First-principles data

| formula | space group | theory | result | expt. |
|---|---|---|---|---|
| Ca₂InTaO₆ | R3 | DFT-HSE06 | computed least direct gap 5.90 eV; computed band gap with spin-orbit coupling 5.74 eV | - |
| Cu₂InGaS₄ | I4̄ | r2SCANh | computed least direct gap 1.55 eV; computed band gap with spin-orbit coupling 1.53 eV; density 4.60 g/cm³; energy above competing phases 3 meV/atom | - |
| SrSnI₄ | C2/m | DFT-HSE06 | computed least direct gap 3.15 eV; density 4.05 g/cm³; energy above competing phases 0 meV/atom | - |
| SrPbO₂ | C2/c | DFT-HSE06 | computed least direct gap 2.24 eV | - |
| Sr₃InP₃ | Pnma | DFT-HSE06 | computed least direct gap 1.48 eV; computed band gap with spin-orbit coupling 1.47 eV; density 4.03 g/cm³; energy above competing phases -30 meV/atom | density = 4.06 g/cm³ (orthorhombic, X-ray density) |
| Cs2CdSnTe4 | I-42m | DFT-HSE06 | computed least direct gap 2.14 eV | - |
| monoclinic AlNbO₄ | - | DFT-HSE06 | computed least direct gap 5.47 eV; density 4.36 g/cm³; energy above competing phases -31 meV/atom | - |
| NaAlSi₂O₆ jadeite | - | DFT-HSE06 | computed least direct gap 7.43 eV | - |
| Cs₂MgSnTe₄ | I4̄2m | DFT-HSE06 | computed least direct gap 2.20 eV | - |
| Hg₃Ti₂O₇ | Cmc2₁ | DFT-HSE06 | computed least direct gap 2.15 eV; computed band gap with spin-orbit coupling 2.12 eV | - |
| Sr₃Al₂O₆ | C2/c | DFT-HSE06 | computed least direct gap 5.07 eV; density 4.28 g/cm³; energy above competing phases 53 meV/atom | Sr3Al2O6 (Pa-3): band gap = 6.3 eV |
| CdAl4As4Se | Cm | DFT-HSE06 | computed least direct gap 2.50 eV | - |